Calculated properties

When a surface Si atom (bonded to 3 N, and to C of the adsorbate; 0.2 Å below the adsorbate-free surface's top heavy atom; one of 3 alike) beside reacted AlMe3 (split into Al (on N) and 3 × CH3 (on Si)) on pristine β-Si$_{3}$N$_{4}$(0001) (areal coverage of 0.67 per square nanometer) is calculated with r2SCAN on r2SCAN+rVV10 geometries (remark: the surface is metastable, as it has a lower form; other products may be lower), the Si Bader charge (ground state) is 2.98 e and the Bader charge of Si with the core hole (hole charge included) is 2.60 e.
When a surface Si atom (bonded to 3 O, and to O of the adsorbate; 1.1 Å below the adsorbate-free surface's top heavy atom) beside reacted acetylacetone (enol) (turned into C6H11O2 (with CH3 from the slab, on Si)) on amorphous SiO2 with 4.1 Si-CH3 per nm² (coverage 0.69 per nm²) is calculated with r2SCAN on r2SCAN+rVV10 geometries (remark: one small patch, and a learned potential made the glass; other products may be lower), the Si Bader charge (ground state) is 3.22 e and the Bader charge of Si with the core hole (hole charge included) is 3.46 e.